First-principles data

r2SCAN predicts that a freestanding 0.66 nm thick membrane with (112) surface orientation, made of niobium phosphide (NbP) (space group I4_1md) (thickness: 6 atomic layers, non-equivalent faces, top termination: Nb, top-side adsorbate: Cl (ordered, 3.4 atoms/nm²), T = 300 K, J ∥ [11-1]) (remark: not checked against measurements; magnetic here, unlike the bulk, perhaps spuriously; functionals differ widely on its moments) has a ballistic conductance per width (Fermi level shifted by -0.2 eV) of 1.94 G₀/nm, a ballistic conductance per width (Fermi level shifted by -0.1 eV) of 1.94 G₀/nm, a ballistic conductance per width (Fermi level shifted by +0.1 eV) of 1.35 G₀/nm and a ballistic conductance per width (Fermi level shifted by +0.2 eV) of 1.26 G₀/nm.
r2SCAN gives the (Ge_Si + Te_Si) complex in diamond cubic silicon (total magnetic moment 1 μB for q = +1 and 0 μB for q = 0) (remark: depends on the cell's size; such energies were too low in their lab check) a vertical emission energy if radiative (electron capture at charge +1) of 0.09 eV, a vertical photoionization energy (electron release from charge 0) of 0.11 eV, a vertical emission energy if radiative (hole capture at charge 0) of 0.66 eV and a vertical photoionization energy (hole release from charge +1) of 0.69 eV.
ωB97X-D3(BJ) predicts that the protonolysis reaction Ga(CH3)2(NH2)(g) + NH3(g) → Ga(CH3)(NH2)2(g) + CH4(g) has a Ga-N distance (new bond in the first product) of 1.82 Å, a Ga-N Mayer bond order (new bond in the first product) of 1.15, a Hirshfeld charge on the Ga in the first product of 0.53 e, a H-C distance (new bond in the second product) of 1.10 Å and a H-C Mayer bond order (new bond in the second product) of 1.00.
r2SCAN predicts that the point defect Re_Sr in cubic perovskite strontium titanate (remark: the spin is unsure) has a local moment on the Re atom (charge +1, in its PAW sphere) of 1.78 μB.
r²SCAN with HSE06 band edges predicts that the point defect Pb_Li in ferroelectric lithium niobate (space group R3c) (at the chemical-potential limit giving the lowest formation energy, Δμ(Pb) = 0 eV, Δμ(Li) = -2.27 eV (elemental references)) (remark: not checked against measurements) has a formation energy with Fermi level at valence band top (charge +3) of -6.91 eV, a formation energy with Fermi level at valence band top (charge +2) of -4.00 eV, a formation energy with Fermi level at valence band top (charge +1) of -1.60 eV and a formation energy with Fermi level in mid gap of 0.64 eV.
RPBE on rescaled PBEsol geometries gives the step running along the [001] direction on the (110) facet of iridium (Ir) (space group Fm-3m) (non-reconstructed (650) vicinal slab, 1 ML step height, 14.9 Å terrace width) (remark: rough, as it depends on the slab's thickness; such dipoles came out smaller than the few measured ones) a step dipole moment per period (positive if it lowers the work function) of 0.016 D.
PBEsol with a finer k-mesh on r²SCAN+rVV10 geometries gives a short-circuited Ir(111)/Hf0.5Zr0.5O2(111)/Ir(111) capacitor with the film in the ferroelectric Pca2_1 phase (6 cation planes thick, ordered alloy, fcc Ir strained to fit the film, abrupt single-domain model, polarization counted from cubic fluorite, with 1/2 O added for each outermost cation at its top interface) (remark: not checked against measurements) an energy difference between the polarities (polarized up minus down) of -0.54 J/m².
LDA on PBEsol geometries gives a random distribution of W on the Al sublattice of scandium trialuminide (Al3Sc) (space group Pm-3m) (Al-site fraction 4%, overall site fraction 2.9/100) a density of states at the Fermi level of 0.37 states/(eV atom).
LC-ωPBE-D3(BJ)/SMD//B3LYP-D4 with no outer waters gives the aqueous conversion of [Pb(HSO4)(H2O)5]⁺ (roughly octahedral, singlet, ligand bound by 1 sulfuryl O, protonated at sulfuryl O) to [Pb(HSO4)(H2O)4]⁺ (square pyramidal, singlet, ligand bound by 1 sulfuryl O, protonated at sulfuryl O) (balanced by liquid water; ligand, in any protonation state: sulfate) (remark: not checked against measurements) a standard Gibbs energy change at 25 °C of -15.2 kJ/mol.
ωB97M-V/C-PCM//B3LYP-D4 predicts that the breaking of the Si-O bond in a cluster model of SiO2, Si(OSiH3)(OH)2-OH, by H3PO4 with H3O⁺ participation in the aqueous phase (3 more waters included explicitly, 1 mol dm⁻³ etchant with its components already associated, proceeds associatively) (remark: this method missed its lab check) has a Gibbs energy barrier at 25 °C (largest rise from the reactants or any minimum reached first) of 73.2 kJ/mol and a log10 of the Eyring rate per bond in s⁻¹ (25 °C, 1 mol/L of preassociated etchant) of 0.0.
r²SCAN+rVV10 gives ZrO2 (orthorhombic, Pca21, polar) with 1.56% of the anions replaced by N and 1.56% by Cl (relaxed lattice, Zr32O62NCl simulation cell) a mean Born effective charge of Zr of 5.36 e, a mean Born effective charge of O of -2.69 e, a mean Born effective charge of N of -3.27 e and a mean Born effective charge of Cl of -1.18 e.
rev-vdW-DF2 gives the reaction Mo(CH2CHCH2)Cp(CO)2* → MoCp(CO)2* + CH2CHCH2* on Mo(321) precovered with 10.8 NH per nm² (1.67 nm² of surface per periodic cell) (remark: this method missed its lab check on clean surfaces' barriers; an adsorbed state may be short-lived; it may split as it lands; only an estimate, as no saddle converged) an activation barrier from the adsorbed reactant of 1.28 eV.
HSE06 + one-dimensional multiphonon theory gives the (Sc_Si + C_i) complex in 4H-silicon carbide (quasi-cubic (k) Si site, total magnetic moment 1 μB for q = 0 and 0 μB for q = -1, metastable configuration for q = -1) (remark: such values missed their lab check badly, and real capture can be far faster) a direct multiphonon capture cross-section at 300 K (electron capture at charge 0) of 5.1e-16 cm², a direct multiphonon capture cross-section at 150 K (electron capture at charge 0) of 5.4e-16 cm², a direct multiphonon capture cross-section at 450 K (electron capture at charge 0) of 6e-16 cm², a direct multiphonon capture coefficient at 300 K (electron capture at charge 0) of 1e-08 cm³/s and an activation energy of the capture cross-section near 300 K (electron capture at charge 0) of 0.01 eV.
r2SCAN gives Ba on Hf's site next to a vacancy of O in monoclinic HfO2 (space group P21/c) (on the O site with 3 Hf neighbours at a mean 2.08 Å, net spin 0 μB at charge 0 and 1 μB at charge -1) (remark: from an extrapolated curve; such values missed their lab check) a relaxation energy (charge -1, from the geometry of charge 0) of 1.24 eV and a Huang Rhys factor (charge -1, from the geometry of charge 0) of 44.
HSE06 gives the (B_Si + P_Si) complex in hafnium silicate (HfSiO4) (space group I4_1/amd) (charge -1, spin 1/2, about C1 symmetry, nucleus: Si with 4 O at 1.62 to 1.63 Å, 5.49 Å from the atom with the most spin) (remark: this charge is never the stable one) a net spin on the atom (in its Voronoi cell) of 0.001 electrons.
r2SCAN predicts that the (C_O + Cu_i) complex in low quartz (silica) (total magnetic moment 1 μB for q = 0 and 0 μB for q = -1, metastable configuration at q = -1) (remark: such energies were too low in their lab check) has a vertical emission energy if radiative (electron capture at charge 0) of 0.89 eV, a vertical photoionization energy (electron release from charge -1) of 2.88 eV, a vertical emission energy if radiative (hole capture at charge -1) of 3.73 eV and a vertical photoionization energy (hole release from charge 0) of 5.72 eV.
PBEsol + spin-orbit coupling + Landauer transport gives H at the Σ3 (112)[1-10] twin (coherent, symmetric tilt) in bcc W (interstitial solute, N/A = 2.71 nm⁻²) (remark: the same calculation in r2SCAN missed its lab check on pure metals' clean boundaries; may not be converged) a specific resistance added to the clean boundary's of 0.020 fΩ m², a specific resistance of 1.21 fΩ m², a mean electron reflection probability of 48.6 % and a Landauer conductance per area of 0.4015 ×10¹⁵ S/m².
HSE06 predicts that Tc on Zn's site in wurtzite ZnO (charge +1, spin 2, about Cs symmetry, nucleus: O with 3 Zn at 1.95 to 2.03 Å and 1 Tc at 2.05 Å, 2.05 Å from the atom with the most spin, mean of 2 alike) has a net p spin on the atom (in its PAW sphere) of 0.082 electrons.
HSE06 ΔSCF on r²SCAN geometries predicts that an O atom (neighbours Ga at 1.83 Å (which has 4 O), Zn at 1.90 Å (4 O), In at 2.15 Å (5 O); 3.08 Å from the defect) at interstitial H (charge -1; as H on metal; nearest metals Zn at 1.6 Å, Zn at 1.8 Å, Zn at 3.0 Å, Zn at 3.6 Å and Ga at 3.7 Å) in amorphous In-Ga-Zn-O (In:Ga:Zn = 3:1:2) (remark: not checked against measurements; a learned potential made the glass; usually not the lowest form at this charge; includes a lasting rearrangement of the glass; without the cell's charged background, about 0.2 eV higher per unit of positive charge) has a core-level O 1s binding-energy shift (relative to its element's mean in the defect-free film) of 0.20 eV.
rev-vdW-DF2//r²SCAN+rVV10 predicts that the reaction SiF4(g) → SiF3* + F* (dissociative adsorption; SiF3 goes to the Ge rest atom and F to the Ge adatom) at an adatom and the nearest rest atom (bare Ge and bare Ge) on clean Ge(111)-2×2 with adatoms (1.66 nm² cell) (remark: r2SCAN+rVV10 missed its lab check on barriers; a higher saddle may lie on the way) has an activation barrier (from the adsorbed state) of 0.70 eV, a transition-state energy (relative to the separated reactants) of 0.50 eV, a reverse barrier of 0.38 eV and an overall barrier (largest rise from any state to a later one) of 0.70 eV.
LC-ωPBE-D3(BJ)/SMD//B3LYP-D4 gives the aqueous cleavage, by acid hydrolysis with H3O⁺, of the Ti-O bond of Ti(OSiH3)2(OH)-OSiH3 in a cluster model of titanium silicate (3 additional explicit water molecules, 1 M etchant, hydrolysis) (remark: this method missed its lab check; the metal has fewer neighbors than in many solids, so may react far more easily than its film; the metal may hold too few waters; ωB97M-V's barriers on metals are below measured ones; forms with a further bridge, which can be much lower, were left out) a Gibbs energy barrier at 25 °C (largest rise from the reactants or any minimum reached first) of 53.9 kJ/mol and a log10 of the Eyring rate per bond in s⁻¹ (25 °C, 1 mol/L of etchant) of 3.3.
LC-ωPBE-D3(BJ)/SMD//B3LYP-D4 predicts that the silicon nitride wet-etch step in which aqueous H3O⁺ breaks the Si-N bond of the model cluster SiF3-NHSiH3 by acid hydrolysis (no extra explicit waters, [etchant] = 1 mol/L, by an associative mechanism) (remark: this method missed its lab check; with so few waters the barrier may be far off; ωB97M-V's Si-N barriers are far below those from measured etch rates) has a Gibbs energy barrier at 25 °C (largest rise from the reactants or any minimum reached first) of 97.5 kJ/mol and a log10 of the Eyring rate per bond in s⁻¹ (25 °C, 1 mol/L of etchant) of -4.3.
RPBE predicts that Sb at the coincidence-site-lattice interface Cu(111)/bcc Ta(110) (interfacial solute density of one atom per 0.78 nm², 14:10 surface cells in coincidence at 10.2°, tantalum layer strained by 3.1% and -2.7%) (remark: not checked against measurements; an idealized interface, with no sites tried inside the Ta) has a segregation energy from a substitutional site in bulk Cu (negative if bound) (most stable site) of -0.62 eV.
LAK ΔSCF on r²SCAN geometries gives the metal atom (of those within 4 Å) whose 1s level changes most at interstitial H (charge +1) in amorphous In-Ga-Zn-O (In:Ga:Zn = 1:3:2) (remark: not checked against measurements; a learned potential made the glass; without the cell's charged background, about 0.2 eV higher per unit of positive charge; some sites include a lasting rearrangement of the glass) a core-level Zn 2p binding-energy shift (relative to its element's mean in the defect-free film, mean over 15 sites where that is Zn) of 0.36 eV, a core-level Zn 2p binding-energy shift (relative to its element's mean in the defect-free film, lowest of 15 sites where that is Zn) of -0.13 eV and a core-level Zn 2p binding-energy shift (relative to its element's mean in the defect-free film, highest of 15 sites where that is Zn) of 0.84 eV.
r²SCAN-D4//ωB97X-D3(BJ) predicts that the protonolysis reaction IrF6(g) + H2O2(g) → Ir(OOH)F5(g) + HF(g) (remark: the same calculation in ωB97M-V missed its lab check on activation energies; strong spin-orbit coupling is left out) has an activation enthalpy at 298 K (from separated reactants, quartet path) of 47.7 kJ/mol.
PBEsol predicts that a random distribution of S on the Cu sublattice of copper (Cu) (space group Fm-3m) (12.0 for every 100 atomic sites of the perfect crystal) has a density of states at the Fermi level of 0.27 states/(eV atom).
rev-vdW-DF2 predicts that the band of the S-H stretch of weakly hydrogen-bonded SH2 bonded to Zn (the 3rd highest in wavenumber of 3 such; 2 modes per cell) at the reacting site before the step S-H* + SiMe3(NMe2) → S-SiMe3* + HNMe2 on (110) face of zinc-blende ZnS covered with one H2S per outermost zinc atom, with one in three molecules dissociated into SH and H (cell covering 1.2 square nanometres) (remark: not checked against measurements) has an infrared intensity (per cell, field normal to the surface) of 1.3 km/mol.
rev-vdW-DF2//r²SCAN+rVV10 predicts that the reaction Hf* + 4 F* + HI(g) → Hf vacancy + HfF3I(g) + HF(g) at a top Hf atom (originally bonded to 6 F) on amorphous form of HfOF2 (simulation cell with a 1.39 nm² cross-section parallel to the surface) (remark: r2SCAN+rVV10 missed its lab check on which materials etch; one site of one small amorphous model) has an overall reaction energy per atom removed of 2.61 eV.
DD-PBE0 predicts that a substitutional fluorine impurity (F_O) in amorphous In-Ga-Zn-O of composition In:Ga:Zn = 1:1:2 (first coordination shell of the O site before defect formation: Ga 1.92 Å, Zn 1.94 Å, Zn 2.03 Å, In 2.20 Å) (remark: a learned potential made the glass; not checked against measurements; one site in one model) has a Fermi level, counted upwards from the conduction band minimum, at which the ion takes two electrons and parts into a neutral O vacancy and a distant ion (charge +1) of 0.08 eV.
HSE06 on r²SCAN+rVV10 geometries predicts that polar orthorhombic (Pca21) Hf0.5Zr0.5O2 with Mg on 6.25% of the cation sites and compensating vacancies on 3.12% of the O sites ((001) film, biaxial strain ε = -2%, one Hf15Zr15Mg2O62 quasirandom cell, lowest-lying unconstrained +P to −P path found, 32 f.u.) has a calculated band gap (at the transition state) of 5.6 eV.
ωB97M-V/SMD//B3LYP-D4 predicts that the aqueous cleavage of the Ge-O bond of Ge(GeH3)3-OGeH3 (a cluster model of germanium's native oxide) by HF with H3O⁺ (3 more waters included explicitly, 1 mol dm⁻³ etchant with its components already associated, proceeds associatively) (remark: this method missed its lab check; a structure keeps a stray imaginary mode) has a Gibbs energy of the reactant complex relative to the separated reactants (25 °C) of 2.1 kJ/mol.
RPBE//r²SCAN+rVV10 gives the removal of one surface atom as CCl(g) on diamond(111), with one H on each top C atom, after replacing 4.6 H per nm² by Cl (simulation cell with a 0.88 nm² cross-section parallel to the surface) (remark: not checked against measurements; an upper bound) a removal energy (at the easiest site found, with any ligands taken from the surface) of 8.63 eV.